DFT results

Within DFT (r2SCAN), cubic KNbO₃ (Pm3̄m, No. 221) is found to have a density of 4.68 g cm⁻³, an energy relative to competing phases of 9 meV atom⁻¹ and a cohesive energy of 5.93 eV/atom. In experiments on it, the density is 4.634 g/cm³ (cubic perovskite, calculated from crystal structure). cubic LaAgAuTl (F4̄3m, No. 216) was studied in DFT (PBE), where its density equals 10.99 g cm⁻³, its energy relative to competing phases equals 31 meV atom⁻¹, its cohesive energy equals 3.39 eV/atom and its N(E_F) equals 0.47 per eV per atom. Within DFT (PBE), AgLaOTe (P4/nmm) is found to have a density of 7.17 g cm⁻³, an energy relative to competing phases of -8 meV atom⁻¹ and a cohesive energy of 4.98 eV/atom. defect chalcopyrite ZnGa₂Te₄ (I4̄, No. 82) was studied in r2SCAN+rVV10, where its density equals 5.64 g cm⁻³, its energy relative to competing phases equals -17 meV atom⁻¹ and its cohesive energy equals 2.98 eV/atom. Experiment gives ZnGa2Te4 (I-4) a density of 5.67 g/cm³ (defect chalcopyrite, structure assignment uncertain). tetragonal MgTlBiH (P4/nmm, No. 129) was studied in DFT (r2SCAN), where its density equals 8.40 g cm⁻³, its cohesive energy equals 2.22 eV/atom and its N(E_F) equals 0.289 per eV per atom. Within r2SCAN+rVV10, Sr3H3I2Br (P4/nmm) is found to have a density of 4.52 g cm⁻³ and a cohesive energy of 3.38 eV/atom. Within r2SCAN+rVV10, cubic Cs₂ReI₆ (Fm3̄m, No. 225) is found to have a density of 5.44 g cm⁻³, an energy relative to competing phases of -49 meV atom⁻¹ and a cohesive energy of 2.93 eV/atom. Within DFT (r2SCAN), rhombohedral Ba₂PtGa (R3m, No. 160) is found to have a density of 5.79 g cm⁻³, an energy relative to competing phases of 25 meV atom⁻¹, a cohesive energy of 3.86 eV/atom and a N(E_F) of 0.81 per eV per atom. monoclinic K₃AlF₆ (P2₁/c, No. 14) (no spin) was studied in r2SCAN+rVV10, where its density equals 2.83 g cm⁻³ and its cohesive energy equals 4.66 eV/atom. Within r2SCAN+rVV10, half-Heusler LiMgP is found to have a density of 1.94 g cm⁻³, an energy relative to competing phases of -92 meV atom⁻¹ and a cohesive energy of 3.23 eV/atom. Within DFT (r2SCAN), orthorhombic Na₂BaPt (Cmcm, No. 63) is found to have a density of 4.56 g cm⁻³, an energy relative to competing phases of 54 meV atom⁻¹, a cohesive energy of 2.86 eV/atom and a N(E_F) of 0.28 per eV per atom. Within r2SCAN+rVV10, CdGa2Te4 (I-42m) is found to have a density of 5.70 g cm⁻³ and a cohesive energy of 2.91 eV/atom. Experimentally, CdGa2Te4 (defect chalcopyrite, I-4) has a density of 5.77 g/cm³. hexagonal LaCdZn (P6̄m2, No. 187) was studied in DFT (PBEsol), where its density equals 7.45 g cm⁻³ and its N(E_F) equals 0.78 per eV per atom. Ca3P2 (Pnma) was studied in r2SCAN+rVV10, where its density equals 2.43 g cm⁻³, its energy relative to competing phases equals -27 meV atom⁻¹ and its cohesive energy equals 4.09 eV/atom. Experimentally, Ca3P2 (tetragonal) has a density of 2.51 g/cm³ (288 K). Within DFT (r2SCAN), DyAl2Si2 (P-3m1) is found to have a density of 4.56 g cm⁻³, an energy relative to competing phases of -9 meV atom⁻¹ and a N(E_F) of 0.31 per eV per atom. Pd3TlPbS2 (R-3m) was studied in DFT (r2SCAN), where its density equals 9.21 g cm⁻³, its energy relative to competing phases equals 3 meV atom⁻¹, its cohesive energy equals 3.76 eV/atom and its N(E_F) equals 0.63 per eV per atom.